Simulation summary

| compound | space group | case | functional | result |
|---|---|---|---|---|
| LaNiAl3 | I4mm | - | PET-OMat-S (machine-learned potential) | lowest optical phonon at the zone centre (negative if imaginary) 99.16 cm⁻¹ |
| Zr$_{4}$Ti$_{2}$NbMoSi$_{8}$ | No. 8 | uniaxial strain ∥ [010]: -2.4% | PBE | volume 16.2 Å³ per atom |